{"compound": "Na2FeTeO6", "space_group": "R3", "method": "r2SCAN+U", "size of the spin moment per iron atom with spin-orbit interaction included [μ_B]": 3.41, "spin contribution to the total magnetic moment with SOC [μB per formula unit]": 4.00}
{"compound": "YCuMnTe3", "space_group": "Cmcm", "method": "r2SCAN+rVV10", "size of the spin moment per manganese atom with spin-orbit interaction included [μ_B]": 4.26}
{"compound": "CuFeICl3", "space_group": "P1", "method": "r2SCAN+U+rVV10", "size of the spin moment per iron atom with spin-orbit interaction included [μ_B]": 3.77}
{"compound": "Bi4MnS7", "space_group": "C2/m", "method": "r2SCAN", "size of the spin moment per manganese atom with spin-orbit interaction included [μ_B]": 4.29}
{"compound": "BaAg2OsBr8", "space_group": "P-1", "method": "r2SCAN+rVV10", "size of the spin moment per osmium atom with spin-orbit interaction included [μ_B]": 1.00}
{"compound": "Ba4CrPa3O12", "space_group": "Im-3m", "method": "r2SCAN", "size of the spin moment per chromium atom with spin-orbit interaction included [μ_B]": 2.53, "size of the spin moment per protactinium atom with spin-orbit interaction included [μ_B]": 0.44, "spin contribution to the total magnetic moment with SOC [μB per formula unit]": 1.13}
{"compound": "Ba3UHf2O9", "space_group": "P-3m1", "method": "r2SCAN+U", "size of the spin moment per uranium atom with spin-orbit interaction included [μ_B]": 1.55, "spin contribution to the total magnetic moment with SOC [μB per formula unit]": 1.91}
{"compound": "Gd4OsBr4", "space_group": "C2/c", "method": "r2SCAN+rVV10", "size of the spin moment per gadolinium atom with spin-orbit interaction included [μ_B]": 7.10}
{"compound": "V2Co2Ir", "space_group": "P4/mbm", "method": "r2SCAN", "size of the spin moment per cobalt atom with spin-orbit interaction included [μ_B]": 0.75}
{"compound": "KAgNpTe3", "space_group": "Cmcm", "method": "r2SCAN+rVV10", "size of the spin moment per neptunium atom with spin-orbit interaction included [μ_B]": 3.18}
{"compound": "FeRuIr", "space_group": "Imm2", "method": "r2SCAN", "size of the spin moment per iron atom with spin-orbit interaction included [μ_B]": 2.91}
{"compound": "Ni3Rh3Pt2", "space_group": "Pmmm", "method": "r2SCAN", "size of the spin moment per nickel atom with spin-orbit interaction included [μ_B]": 0.95, "size of the spin moment per rhodium atom with spin-orbit interaction included [μ_B]": 0.77, "size of the spin moment per platinum atom with spin-orbit interaction included [μ_B]": 0.36, "spin contribution to the total magnetic moment with SOC [μB per formula unit]": 5.55}
{"compound": "PbCuF4", "space_group": "I4/mcm", "method": "r2SCAN", "size of the spin moment per copper atom with spin-orbit interaction included [μ_B]": 0.75}
{"compound": "RbNiUS4", "space_group": "P21/m", "method": "r2SCAN", "size of the spin moment per nickel atom with spin-orbit interaction included [μ_B]": 0.93, "size of the spin moment per uranium atom with spin-orbit interaction included [μ_B]": 1.42}
{"compound": "La5Co2Sb", "space_group": "I4/mcm", "method": "r2SCAN", "size of the spin moment per cobalt atom with spin-orbit interaction included [μ_B]": 1.19}
{"compound": "Rb2ReI4Br2", "space_group": "C2/m", "method": "r2SCAN+rVV10", "size of the spin moment per rhenium atom with spin-orbit interaction included [μ_B]": 1.91}
{"compound": "K3AcOs2O9", "space_group": "P-3m1", "method": "r2SCAN", "size of the spin moment per osmium atom with spin-orbit interaction included [μ_B]": 0.33}
{"compound": "TiMnCoPt", "space_group": "F-43m", "method": "r2SCAN", "size of the spin moment per manganese atom with spin-orbit interaction included [μ_B]": 3.89, "size of the spin moment per cobalt atom with spin-orbit interaction included [μ_B]": 1.72, "size of the spin moment per platinum atom with spin-orbit interaction included [μ_B]": 0.38, "spin contribution to the total magnetic moment with SOC [μB per formula unit]": 5.92}
{"compound": "CoPtO4", "space_group": "P21/c", "method": "r2SCAN+U", "size of the spin moment per platinum atom with spin-orbit interaction included [μ_B]": 0.21, "size of the spin moment per oxygen atom with spin-orbit interaction included [μ_B]": 0.12, "spin contribution to the total magnetic moment with SOC [μB per formula unit]": 0.92}
{"compound": "RaMn(AsO4)2", "space_group": "C2/m", "method": "r2SCAN+U", "size of the spin moment per manganese atom with spin-orbit interaction included [μ_B]": 2.57}
{"compound": "CrPaSe4", "space_group": "C2/c", "method": "r2SCAN", "size of the spin moment per chromium atom with spin-orbit interaction included [μ_B]": 2.88, "spin contribution to the total magnetic moment with SOC [μB per formula unit]": 2.99}
{"compound": "VW3Se8", "space_group": "P-6m2", "method": "r2SCAN+rVV10", "size of the spin moment per vanadium atom with spin-orbit interaction included [μ_B]": 1.02, "spin contribution to the total magnetic moment with SOC [μB per formula unit]": 0.98}
{"compound": "MnNiRhPt", "space_group": "Pmmm", "method": "r2SCAN", "size of the spin moment per manganese atom with spin-orbit interaction included [μ_B]": 3.79, "size of the spin moment per nickel atom with spin-orbit interaction included [μ_B]": 0.83, "size of the spin moment per platinum atom with spin-orbit interaction included [μ_B]": 0.17, "spin contribution to the total magnetic moment with SOC [μB per formula unit]": 1.28}
{"compound": "NiP2TeO9", "space_group": "Pnma", "method": "r2SCAN+U", "size of the spin moment per nickel atom with spin-orbit interaction included [μ_B]": 1.72}